NiIr3 in Pm-3m, no. 221 | MN15-L | calculated band-gap energy: 0.0 eV
W2SeS2Te in Cm, no. 8, uniaxial ε_[001] = +1%, ε⊥ = 0 | HSE | calculated band-gap energy: 0.8 eV